DFT results

At the r²SCAN+rVV10 level, a slab model of the orthorhombic Pca21 ZrO2 (001) surface (free-standing, 2 cation layers) (polar along c, each face carrying 2 H2O per 27 Å² cell, with 1 H⁺ fewer on the positive face and 1 more on the negative face) (remark: not checked against measurements) shows a mean nearest-neighbor cation–anion distance in cation layer 1 from the polarization's positive face of 2.150 angstrom and a mean nearest-neighbor cation–anion distance in cation layer 2 from the polarization's positive face of 2.147 angstrom.
According to r²SCAN+rVV10, a slab model of the orthorhombic Pca21 HfO2 (111) surface (free-standing, 6 cation layers) (polar axis along c, clean surfaces) (remark: not checked against measurements) has a mean nearest-neighbor cation–anion distance in cation layer 1 from the polarization's positive face of 2.104 angstrom, a mean nearest-neighbor cation–anion distance in cation layer 2 from the polarization's positive face of 2.121 angstrom, a mean nearest-neighbor cation–anion distance in cation layer 3 from the polarization's positive face of 2.124 angstrom, a mean nearest-neighbor cation–anion distance in cation layer 4 from the polarization's positive face of 2.122 angstrom, a mean nearest-neighbor cation–anion distance in cation layer 5 from the polarization's positive face of 2.124 angstrom and a mean nearest-neighbor cation–anion distance in cation layer 6 from the polarization's positive face of 2.106 angstrom.